Simulation summary

rev-vdW-DF2//r2SCAN+rVV10 gives the reaction [C2H3N3]* + Mo(CO)6 → [C2H3N3]Mo(CO)5* + CO at a full inhibitor layer of 1,2,4-triazole (bound by triazole → C2H3N3*; 2.7 per nm²) on clean (110) facet of W (1.48 nm² supercell) (remark: not checked against measurements) an energy of the adsorbed products relative to the separated reactants of -1.56 eV and a net reaction energy with reactants and products at infinite separation of 0.10 eV.

r2SCAN+rVV10 predicts that the reaction Si-H* + B2H6 → Si-B2H5* + H2 on Si(110), with one H on each top Si atom (1.25 nm² cell) (remark: not checked against measurements) has a net reaction energy with reactants and products at infinite separation of 0.13 eV.

HSE06-D3(BJ)//r2SCAN+rVV10 predicts that the reaction [C6H5N]H* + Ru(EtCp)2 → [C6H5N]Ru(EtCp)* + EtCpH (Ru(EtCp)2 = bis(ethylcyclopentadienyl)ruthenium) at a full inhibitor layer of aniline (bound by aniline + OH* → C6H6N* + H2O; 4.5 per nm²), less one molecule per cell, on amorphous Al$_2$O$_3$ film surface with an areal OH density of 7.2/nm² (1.11 nm² supercell) (remark: not checked against measurements; one patch of a glass that a learned potential made; the slab has a lower form) has an energy of the adsorbed products relative to the separated reactants of 2.54 eV and a net reaction energy with reactants and products at infinite separation of 2.44 eV.

r2SCAN+rVV10 predicts that the reaction Ru(chd)(CO)3 → Ru(chd)(CO)2* + CO* (Ru(chd)(CO)3 = tricarbonyl(1,3-cyclohexadiene)ruthenium) at a full inhibitor layer of pyridine (bound by pyridine → C5H4N* + ½ H2; 4.5 per nm²) on bare TiN(100) surface (1.78 nm² supercell) (remark: not checked against measurements) has an energy of the adsorbed products relative to the separated reactants of 1.07 eV.